HfZrSi2O8 (Pmm2) by PBE+D3(BJ) → electron effective mass m* 0.40 m0
YRu2P2 (I4/mmm), +2% strain applied along the [001] axis by r2SCAN+SOC → mean atomic volume 15.8 Å^3/atom